Simulation summary

Within r²SCAN, CaIrGa3 in No. 107 (on the lattice of CaIrSn3) is found to have a mean distance to the nearest neighbour of 2.568 Å and a mean distance from the Ga site to its first shell of neighbours of 2.431 Å. PdCuZn in No. 107 (on the lattice of PdAuZn) was studied in r²SCAN, where its mean distance to the nearest neighbour equals 2.705 Å and its mean distance from the Cu site to its 12 nearest neighbours equals 2.804 Å. OsRuFe2P8 in No. 12 (+2% uniaxial strain along [001], other dimensions held) was studied in HSE, where its mean distance to the nearest neighbour equals 2.264 Å, its shortest distance from Fe to its first shell of neighbours equals 2.266 Å and its longest distance from Fe to its first shell of neighbours equals 2.278 Å. Within r²SCAN, BaMgPt2In in I-4m2 (on the lattice of BaMgPt2Al) is found to have a mean distance to the nearest neighbour of 2.799 Å and a mean distance from the In site to its 4 nearest neighbours of 2.682 Å. Within r²SCAN, L12 ZrRh3 in No. 221 (+3.6% biaxial strain in the (111) plane, other dimensions held) is found to have a mean distance to the nearest neighbour of 2.812 Å, a shortest distance from Zr to its first shell of neighbours of 2.812 Å and a longest distance from Zr to its first shell of neighbours of 2.878 Å. Within r²SCAN, rock salt titanium mononitride (+2% biaxial strain in the (111) plane, other dimensions held) is found to have a mean distance to the nearest neighbour of 2.145 Å, a shortest distance from N to its first shell of neighbours of 2.145 Å and a longest distance from N to its first shell of neighbours of 2.145 Å. Within r2SCAN+rVV10, Ba2MnO2Cl2 in No. 139 (on the lattice of Sr2MnO2Cl2) is found to have a mean distance to the nearest neighbour of 2.435 Å and a mean distance from the Ba site to its 4 nearest neighbours of 2.684 Å. Within HSE, Zn2CdHgS3Se in No. 6 (+2.4% biaxial strain in the (001) plane, other dimensions held) is found to have a mean distance to the nearest neighbour of 2.460 Å, a shortest distance from Cd to its first shell of neighbours of 2.587 Å and a longest distance from Cd to its first shell of neighbours of 2.610 Å. CrB-type niobium monoboride (+3% shear strain between [001] and [010]) was studied in r²SCAN, where its mean distance to the nearest neighbour equals 2.127 Å, its shortest distance from B to its first shell of neighbours equals 1.854 Å and its longest distance from B to its first shell of neighbours equals 1.916 Å. Within r²SCAN, Y2Ir2In in No. 71 (+3% biaxial strain in the (100) plane, other dimensions held) is found to have a mean distance to the nearest neighbour of 2.816 Å, a shortest distance from Ir to its first shell of neighbours of 2.562 Å and a longest distance from Ir to its first shell of neighbours of 3.508 Å. ScSbSe3 in P21/m (+2% uniaxial strain along [100], other dimensions held) was studied in r2SCAN+D3(BJ), where its mean distance to the nearest neighbour equals 2.678 Å, its shortest distance from Sc to its first shell of neighbours equals 2.699 Å and its longest distance from Sc to its first shell of neighbours equals 2.846 Å. CsBaAs in P4/nmm (on the lattice of CsBaP) was studied in r²SCAN, where its mean distance to the nearest neighbour equals 3.432 Å and its mean distance from the As site to its 4 nearest neighbours equals 3.286 Å. Within r²SCAN, Mo4CuAl3 in No. 156 (on the lattice of Ti4CuAl3) is found to have a mean distance to the nearest neighbour of 2.736 Å and a mean distance from the Mo site to its 12 nearest neighbours of 2.851 Å. Within r²SCAN, wurtzite indium(III) arsenide in No. 186 (-4.5% biaxial strain in the (0001) plane, other dimensions held) is found to have a mean distance to the nearest neighbour of 2.561 Å, a shortest distance from In to its first shell of neighbours of 2.561 Å and a longest distance from In to its first shell of neighbours of 2.588 Å. Cd4Zn2Al in No. 139 (on the lattice of Au4Zn2Al) was studied in r²SCAN, where its mean distance to the nearest neighbour equals 2.692 Å and its mean distance from the Cd site to its 6 nearest neighbours equals 2.692 Å. ZrRhPdAu in No. 47 (+1.6% uniaxial strain along [010], other dimensions held) was studied in r²SCAN, where its mean distance to the nearest neighbour equals 2.799 Å, its shortest distance from Zr to its first shell of neighbours equals 2.799 Å and its longest distance from Zr to its first shell of neighbours equals 2.941 Å. spinel cadmium aluminate (+3% shear strain between [110] and [001]) was studied in r²SCAN, where its mean distance to the nearest neighbour equals 1.959 Å, its shortest distance from Al to its first shell of neighbours equals 1.925 Å and its longest distance from Al to its first shell of neighbours equals 1.955 Å. Ga3Al2N4P in No. 160 (+1% biaxial strain in the (10-10) plane, other dimensions held) was studied in r²SCAN, where its mean distance to the nearest neighbour equals 1.969 Å, its shortest distance from N to its first shell of neighbours equals 1.906 Å and its longest distance from N to its first shell of neighbours equals 2.001 Å. Within HSE, Pb4CdSTe4 in R-3m (+1.6% biaxial strain in the (0001) plane, other dimensions held) is found to have a mean distance to the nearest neighbour of 3.151 Å, a shortest distance from Te to its first shell of neighbours of 3.097 Å and a longest distance from Te to its first shell of neighbours of 3.282 Å. Within r²SCAN, MgSn2 in No. 12 (on the lattice of InSn2) is found to have a mean distance to the nearest neighbour of 3.203 Å and a mean distance from the Mg site to its 12 nearest neighbours of 3.274 Å. Within r²SCAN, CuGaSnSe4 in No. 82 (on the lattice of CuAlSnSe4) is found to have a mean distance to the nearest neighbour of 2.446 Å and a mean distance from the Ga site to its 4 nearest neighbours of 2.430 Å. Within r²SCAN, NaHgBiBr3Cl3 in No. 1 (remark: doubtful: two programs disagree under PBEsol) is found to have a mean distance to the nearest neighbour of 2.639 Å, a lattice constant b of 6.972 Å and a lattice constant c of 7.264 Å. HgZn4Se2Te3 in R3m (+2.4% uniaxial strain along [11-20], other dimensions held) was studied in r²SCAN, where its mean distance to the nearest neighbour equals 2.591 Å, its shortest distance from Se to its first shell of neighbours equals 2.468 Å and its longest distance from Se to its first shell of neighbours equals 2.657 Å. IrPtAl2 in Cmme (on the lattice of IrCuAl2) was studied in r²SCAN, where its mean distance to the nearest neighbour equals 2.532 Å and its mean distance from the Pt site to its 12 nearest neighbours equals 2.691 Å.